DFT results

DFT (PBEsol) predicts that a neutral Si vacancy (site 1 of 4) in SnSi4C5 (R3m) (40-atom cell) has a calculated energy gap between occupied and unoccupied states of 0.000 eV.
DFT (PBE) predicts that ordered Ga0.5Al0.5Bi (No. 1) has a calculated energy gap between occupied and unoccupied states of 0.000 eV.
DFT (PBEsol) predicts that an Al_Ge center (site 2 of 2) in 4H-germanium (substituted fraction x = 1/32) has a calculated energy gap between occupied and unoccupied states of 0.000 eV.
DFT (PBEsol) predicts that rubidium auride (No. 221) has a calculated energy gap between occupied and unoccupied states of 0.000 eV.
RPBE+D3 gives a Bi_Te center (site 2 of 2) in ordered MgS0.75Te0.25 (No. 6) (substituted fraction x = 1/4) a calculated energy gap between occupied and unoccupied states of 0.000 eV.
hybrid DFT (HSE06) predicts that a Ni_Ti center in orthorhombic barium titanate (doped with 25% nickel) has a calculated energy gap between occupied and unoccupied states of 1.729 eV.
DFT (r2SCAN) gives a S_N center (next to 1 Ga and 3 In) in In2GaN3 (No. 186) (substituted fraction x = 1/18) a calculated energy gap between occupied and unoccupied states of 0.000 eV.
DFT (PBEsol) predicts that an In_Sn center in KLiSnN2 (No. 115) (doped with 16.7% indium) (remark: doubtful: the cells may be in different spin or electronic states, so their differences needn't come from the stated change) has a calculated energy gap between occupied and unoccupied states of 0.000 eV.
BLYP predicts that a Sn_P center (site 4 of 7) in Ga3Al4P7 (No. 160) (doped with 14.3% tin) has a calculated energy gap between occupied and unoccupied states of 0.000 eV.
HSE03 predicts that a Si_Ge (q = 0) center in RuNiGeSi (No. 4) (32-atom supercell) has a calculated energy gap between occupied and unoccupied states of 0.044 eV.
DFT (PBEsol) predicts that a neutral As vacancy (site 3 of 3) in In2PAs (Pm) (24-atom cell) has a calculated energy gap between occupied and unoccupied states of 0.000 eV.
PBE+D3 predicts that an O_N center (next to 4 Ge) in ordered Ge2.5Si0.5N4 (No. 166) (substituted fraction x = 1/16) has a calculated energy gap between occupied and unoccupied states of 0.000 eV.
DFT (PBE) predicts that a Cl_S center in a sheet of GeSSe (substituted fraction x = 1/12) has a calculated energy gap between occupied and unoccupied states of 0.000 eV.
HSE06+D3(BJ) predicts that a Sn_As center in aluminum arsenide (No. 119) (+1.5% biaxial strain in the (001) plane, 1/27 doping) (remark: doubtful: differences from other cells or methods may come from unequal k-meshes, smearings or other settings) has a calculated energy gap between occupied and unoccupied states of 0.226 eV, a net spin magnetisation per cell of 1 μ_B and a largest single-site spin moment (m_max) of 0.322 μ_B.
DFT (LDA) predicts that P substituting for S (site 2 of 2) in Ge4S2SeTe (Pm) (12.5% P) has a calculated energy gap between occupied and unoccupied states of 0.000 eV.
hybrid DFT (HSE06) gives a V_Ge (q = 0) center (site 1 of 3) in ordered Si0.5Ge0.5 (No. 156) (24-atom supercell under +1.5% (0001) biaxial strain ({111} of the parent cubic lattice)) (remark: doubtful: the step to a band edge, which was taken from another method's bands, may not hold here) a calculated energy gap between occupied and unoccupied states of 0.000 eV.
DFT (PBEsol) predicts that a Sn_In center in chalcopyrite copper indium diselenide (No. 122) (doped with 12.5% tin) has a calculated energy gap between occupied and unoccupied states of 0.000 eV.
RPBE predicts that a Sn_In center in CuPt-ordered In0.5Ga0.5Sb (No. 160) (substituted fraction x = 1/7) has a calculated energy gap between occupied and unoccupied states of 0.000 eV.
hybrid DFT (HSE06) predicts that As substituting for P (3-fold site) in Au2P3 (C2/m) (8.33% As) has a calculated energy gap between occupied and unoccupied states of 0.153 eV.
DFT (PBEsol) gives an As_Ga (q = 0) center (site 5 of 7) in Ga7PAs4Sb2 (No. 8) (42-atom supercell) a calculated energy gap between occupied and unoccupied states of 0.000 eV.
DFT (r2SCAN) gives a Zn_Al center (site 3 of 3) in InAlAsSb (No. 156) (substituted fraction x = 1/9) a calculated energy gap between occupied and unoccupied states of 0.000 eV.
DFT (PBEsol) predicts that an Au_Hg center in ordered Hg0.5Zn0.5S (No. 186) (substituted fraction x = 1/8) (remark: doubtful: the moment doesn't fit the electron count, so bands are partly filled on this k-mesh) has a calculated energy gap between occupied and unoccupied states of 0.000 eV.
DFT (PBE) predicts that a Bi_Sn center in SnSi2Ge3 (No. 119) (substituted fraction x = 1/5) has a calculated energy gap between occupied and unoccupied states of 0.000 eV.
DFT (r2SCAN) gives an As_Ge center (site 5 of 7) in Sn3Si4Ge7 (No. 8) (doped with 14.3% arsenic) a calculated energy gap between occupied and unoccupied states of 0.000 eV.
hybrid DFT (HSE06) gives a V_Sn (q = 0) center in ordered Sn0.0625Ge0.8125Si0.125 (No. 156) (64-atom supercell) (remark: doubtful: the moment doesn't fit the electron count, so bands are partly filled on this k-mesh) a calculated energy gap between occupied and unoccupied states of 0.000 eV, a net spin magnetisation per cell of 1 μ_B and a largest single-site spin moment (m_max) of 0.062 μ_B.
HSE06+D3(BJ) gives a V_Cd (q = 0) center in cubic perovskite cesium cadmium fluoride (No. 221) (40-atom supercell) a calculated energy gap between occupied and unoccupied states of 0.357 eV, a net spin magnetisation per cell of 2 μ_B and a largest single-site spin moment (m_max) of 0.169 μ_B.
hybrid DFT (HSE06) predicts that I substituting for S in MgCo2S4 (Fd-3m) (1 in 16) (remark: doubtful: the step to a band edge, which was taken from another method's bands, may not hold here) has a calculated energy gap between occupied and unoccupied states of 0.000 eV.
PBE+D3(BJ) predicts that a N_S center (next to 3 W) in ordered W0.5Mo0.5S2 (No. 187) (substituted fraction x = 1/16) has a calculated energy gap between occupied and unoccupied states of 0.000 eV.
optB88-vdW predicts that a Sb_Se center (site 4 of 4) in Td-tungsten diselenide (doped with 6.25% antimony) has a calculated energy gap between occupied and unoccupied states of 0.000 eV.
DFT (PBE) predicts that ordered In0.8Al0.2As (No. 160) has a calculated energy gap between occupied and unoccupied states of 0.000 eV.
B3LYP predicts that a Li_i (q = 0) center in perovskite potassium magnesium fluoride (No. 221) (40-atom supercell) has a calculated energy gap between occupied and unoccupied states of 0.000 eV.
DFT (PBE) gives a P_Te center (next to 2 Mn and 2 Zn) in MnNiZn2Te4 (No. 25) (6.25% P doping, +2% biaxial strain in the (001) plane ({001} in the parent tetragonal cell)) (remark: doubtful: the moment doesn't fit the electron count, so bands are partly filled on this k-mesh) a calculated energy gap between occupied and unoccupied states of 0.000 eV.